{"compound": "As2Se3", "space_group": "C2/m, monoclinic", "system": "yttrium atom occupying an arsenic lattice site, Wyckoff position 4i, 6-fold coordinated by Se, average bond length 2.68 Å", "method": "r²SCAN+rVV10", "nearest-neighbor Y-Se distance (charge state 0) [Å]": 2.81, "off-centre displacement of the Y atom at charge 0 [Å]": 0.18}
{"compound": "2H-MoSe2", "system": "yttrium atom occupying a molybdenum lattice site", "method": "DD-RSH-CAM", "nearest-neighbor Y-Se distance (charge state -3) [Å]": 2.69, "off-centre displacement of the Y atom at charge -3 [Å]": 0.01}